* orthorhombic CuSbSe(010) slab [Pnma], 8.2 Å film: DFT-PBEsol electron work function 4.82 eV
* Zr3Zn2O [P4132], (001) surface, 5.4 Å film: DFT (r2SCAN) electron work function 3.41 eV
* MnO2 [Fd-3m], (001) surface, 8.0 Å film: vdW-DF2 (remark: not the ground state) electron work function 6.24 eV; vs measured: MnO2 (β, P42/mnm): work function = 5.38 eV (pyrolytic, n-type, high vacuum after heat treatment)
* monoclinic TaNi5(110) slab [C2/m], 12.8 Å film: r²SCAN+rVV10 electron work function 4.88 eV
* tetragonal YAgCu(110) slab [I4mm], 5.0 Å film: DFT (r2SCAN) electron work function 3.20 eV
* ScHfZn2, (110) film, about 9 Å thick: BEEF-vdW electron work function 4.18 eV
* tetragonal SrAu2Al2(100) slab [P4/nmm], 4.4 Å film: DFT-PBEsol electron work function 3.38 eV
* tetragonal Hf2RuSi2(100) slab [P4/mbm], 18.8 Å film: r²SCAN+SOC electron work function 4.16 eV
* V2CuGa [P21/m], (010) surface, 9.4 Å film: vdW-DF2 electron work function 4.34 eV
* tetragonal NbNiAl2(110) slab [P4/mmm], 6.0 Å film: hybrid DFT (HSE06) electron work function 4.56 eV
* GdPt2In, (10-10) film, about 8 Å thick, with Y for the outermost Gd: DFT (r2SCAN) electron work function 3.89 eV
* tetragonal BaTiNiAs2(100) slab [I-4m2], 8.0 Å film: hybrid DFT (HSE06) (remark: doubtful) electron work function 3.89 eV